Computed values

Ba4 Cl5 F3 [P-43m, #215] by DFT-PBEsol → highest Γ-point phonon frequency of the simulation cell 219.6 cm^-1
bulk Janus 2H-MoSSe, +2% biaxial strain in the (0001) plane by rev-vdW-DF2 → wavenumber of the lowest-lying optical phonon at the Brillouin zone centre (negative if imaginary) 27.12 cm^-1, average lattice thermal conductivity at 300 K 36.50 W/(m·K), κph(300 K) perpendicular to the c axis 52.98 W/(m·K), κL along the c axis at 300 K 3.538 W/(m·K), directionally averaged lattice thermal conductivity at 300 K without isotope scattering 41.00 W/(m·K)
Ga2 N3 Y1 [P3m1, #156] by DFT-PBEsol → average volume per atom 13.4 Å^3/atom
AuIn2 [Fm-3m], +1% uniaxial strain along [001] by DFT-PBE → average DOS within approximately ±0.2 eV of the Fermi level 0.352 states/eV per atom, mean Fermi velocity ⟨vF⟩ 11.61 10⁵ m/s, total energy per atom referenced to zero strain 0.124 meV/atom, uniaxial stress (+ tensile, − compressive) 0.387 GPa